Calculations on a substitutional Ni impurity at the Y site in bixbyite yttrium(III) oxide (on the Y site with 6 O neighbours at a mean 2.28 Å, net spin 2 μB at charge -1 and 1 μB at charge -2, in a metastable form at charge -2) with DD-r2SCAN yield a double acceptor level (-/2-) above Ev of 5.99 eV and a double acceptor level (-/2-) below Ec of 0.83 eV. Calculations on a substitutional Co impurity at the B site in Al7BN8 in Cm, monoclinic (an ordered alloy) with HSE06 (remark: less sure for a partly filled d or f shell; a charge may not be stable; the carriers may be the host's own; the host's gap may be too narrow; this method missed its lab check) yield a double acceptor level (-/2-) above Ev of 4.88 eV and a double acceptor level (-/2-) below Ec of 0.16 eV. Calculations on interstitial Cu in MgZnO2 in Pmc21 (an ordered alloy) with DD-RSH-CAM (remark: a lower state may be missing; less sure for a partly filled d or f shell; the host's gap may be too wide; this method missed its lab check) yield a double donor level (2+/+) above Ev of 3.32 eV and a double donor level (2+/+) below Ec of 2.42 eV. Calculations on a substitutional Si impurity at the S site in Ge4Se3S in P-1, triclinic (an ordered alloy) with DD-RSH-CAM (remark: may be too deep; a charge may not be stable) yield an acceptor level (0/-) above Ev of 0.59 eV, an acceptor level (0/-) below Ec of 0.82 eV, a double acceptor level (-/2-) above Ev of 0.61 eV and a double acceptor level (-/2-) below Ec of 0.80 eV. With r2SCAN+rVV10 + SOC, we obtain for an adatom of Zr on free-standing monolayer ZrNCl (β) (remark: a shallow level, mostly set by the cell's size; depends on the cell's size; the same atoms are lower as another defect; such values missed their lab check) a donor level (+/0) above Ev of 1.80 eV, a donor level (+/0) below Ec of 0.39 eV and an ε(+1/0) vs. vacuum of -5.14 eV. Calculations on Ni_W–H_ad complex in free-standing monolayer 2H-WSe2 with rev-vdW-DF2 (remark: such values missed their lab check) yield a donor level (+/0) above Ev of 0.12 eV, a donor level (+/0) below Ec of 1.48 eV, an ε(+1/0) vs. vacuum of -5.19 eV, an acceptor level (0/-) above Ev of 0.98 eV, an acceptor level (0/-) below Ec of 0.62 eV and an ε(0/-1) vs. vacuum of -4.33 eV. Calculations on Na on Pb's site in galena (PbS) in Fm-3m with DD-RSH-CAM + a hydrogenic model with r2SCAN's band mass (remark: spin-orbit coupling matters here, and is left out; this method missed its lab check) yield an acceptor level (0/-) above Ev of 0.00 eV and an acceptor level (0/-) below Ec of 0.59 eV. Calculations on a substitutional Nb impurity at the Ta site in ferroelectric lithium metatantalate in R3c, rhombohedral with r2SCAN with HSE06 band edges (remark: less sure for a partly filled d or f shell; the host's gap is unsure) yield an acceptor level (0/-) above Ev of 4.87 eV and an acceptor level (0/-) below Ec of 0.56 eV. With r²SCAN, we obtain for the Se–vacancy complex (Se_As–V_Ga) in zinc-blende gallium(III) arsenide (in its lowest form at each charge) (remark: the spin is unsure) an acceptor level (0/-) above Ev of 0.14 eV, a pressure coefficient of the energy separation from the VBM up to the (0/-1) level of -9 meV/GPa and a pressure coefficient of EC − ε(0/-1) of 119 meV/GPa. With DD-RSH-CAM, we obtain for Ar in an interstitial position in alpha-molybdic oxide (remark: a lower state may be missing; the carriers may be the host's own; this method missed its lab check) a transition level (2+/0) above Ev of 2.50 eV and a transition level (2+/0) below Ec of 2.15 eV. With DD-r2SCAN, we obtain for a substitutional Re impurity at the Mg site in MgO (magnesia) in Fm-3m, cubic (net spin 2 μB at charge +3 and 3 μB at charge +2) a triple donor level (3+/2+) above Ev of 1.84 eV and a triple donor level (3+/2+) below Ec of 6.78 eV. With HSE06, we obtain for a substitutional Tc impurity at the Ti site in antiferrodistortive strontium titanium oxide (net spin 0 μB at charge +3 and 1 μB at charge +2) (remark: depends on the cell's size; may include a distortion of the host itself) a triple donor level (3+/2+) above Ev of 1.17 eV and a triple donor level (3+/2+) below Ec of 2.18 eV. With HSE06, we obtain for a substitutional W impurity at the Sb site in BiSbTe3 in P2/m, monoclinic (an ordered alloy) (remark: an unsure finite-size correction; spin-orbit coupling matters here, and is left out; less sure for a partly filled d or f shell; a charge may not be stable; this method missed its lab check) a donor level (+/0) above Ev of 0.02 eV and a donor level (+/0) below Ec of 0.61 eV. Calculations on Ge on Al's site next to Hf on Al's site in alpha-Al2O3 in R-3c (in its lowest form at each charge) with DD-r2SCAN (remark: not checked against measurements) yield an acceptor level (0/-) above Ev of 8.06 eV, a pressure coefficient of the energy separation from the VBM up to the (0/-1) level of 22 meV/GPa and a pressure coefficient of EC − ε(0/-1) of 28 meV/GPa. Calculations on the Mn–S complex (Mn_Ga–S_N) in α-gallium(III) nitride (in its lowest form at each charge) with HSE06 (remark: its two charges lie on unlike sites or axes; not checked against measurements) yield a donor level (+/0) above Ev of 1.24 eV, a pressure coefficient of the energy separation from the VBM up to the (+1/0) level of 12 meV/GPa and a pressure coefficient of EC − ε(+1/0) of 26 meV/GPa. Calculations on Zn in an interstitial position in orthorhombic antimony(III) selenide in Pnma, orthorhombic with DD-RSH-CAM (remark: a lower state may be missing; this method missed its lab check) yield a transition level (2+/0) above Ev of 0.90 eV and a transition level (2+/0) below Ec of 0.47 eV. Calculations on the Hf–vacancy complex (Hf_La–V_O) in hexagonal lanthanum(III) oxide (in its lowest form at each charge) with HSE06 (remark: its two charges lie on unlike sites or axes; not checked against measurements) yield a double donor level (2+/+) above Ev of 4.23 eV, a pressure coefficient of the energy separation from the VBM up to the (+2/+1) level of 29 meV/GPa and a pressure coefficient of EC − ε(+2/+1) of -24 meV/GPa. With r²SCAN, we obtain for interstitial Al in wurtzite AlN in P63mc (net spin 0 μB at charge +3 and 1 μB at charge +2, in a metastable form at charge +2) (remark: one charge is never the lowest (negative U); this method missed its lab check) a triple donor level (3+/2+) above Ev of 3.13 eV and a triple donor level (3+/2+) below Ec of 1.77 eV. With rev-vdW-DF2, we obtain for Pt on Mo's site in free-standing monolayer 2H-MoSe2 (remark: such values missed their lab check) a donor level (+/0) above Ev of 0.17 eV. Calculations on a substitutional Re impurity at the Ga site in gallium aluminum phosphide Ga3AlP4 in P-43m, cubic (an ordered alloy) with HSE06 (remark: spin-orbit coupling matters here, and is left out; less sure for a partly filled d or f shell; a charge may not be stable) yield a double donor level (2+/+) above Ev of 0.03 eV and a double donor level (2+/+) below Ec of 2.25 eV. With r2SCAN+rVV10, we obtain for silicon atom replacing selenium in a free-standing 1T-HfSe2 monolayer (remark: depends on the cell's size; such values missed their lab check) an acceptor level (0/-) above Ev of 0.64 eV, an acceptor level (0/-) below Ec of 0.31 eV and an ε(0/-1) vs. vacuum of -5.26 eV. Calculations on the Sc–vacancy complex (Sc_Si–V_Si) in 4H-carborundum in P63mc, hexagonal (on the hexagonal site of Si and the quasi-cubic site of Si, net spin 3 μB at charge -2 and 2 μB at charge -3) with r²SCAN (remark: the same atoms are lower as another defect; the spin is unsure; the pair isn't bound at some charges; this method missed its lab check) yield a triple acceptor level (2-/3-) above Ev of 2.23 eV and a triple acceptor level (2-/3-) below Ec of 0.38 eV. Calculations on the B–Pt complex (B_Si–Pt_Si) in diamond cubic elemental silicon in Fd-3m, cubic (net spin 1 μB at charge 0 and 0 μB at charge -1) with DD-r2SCAN yield an acceptor level (0/-) above Ev of 0.73 eV and an acceptor level (0/-) below Ec of 0.42 eV. Calculations on the Cd–P complex (Cd_In–P_In) in ZB indium(III) phosphide (in its lowest form at each charge) with r²SCAN yield a donor level (+/0) above Ev of 0.92 eV, a pressure coefficient of the energy separation from the VBM up to the (+1/0) level of 24 meV/GPa and a pressure coefficient of EC − ε(+1/0) of 61 meV/GPa.